* the reaction SiOCH(CH3)2* → CH3CH(CH3)O* + Si* on Si-terminated C49-TiSi2(021) (axes a < c < b): r²SCAN+rVV10//rev-vdW-DF2 (remark: the same calculation in rev-vdW-DF2 missed its lab check) activation barrier from the adsorbed reactant 1.00 eV
* CHNH* → HCN* + H* on Al/Sc-terminated Al₃Sc(111): RPBE//rev-vdW-DF2 activation barrier from the adsorbed reactant 1.23 eV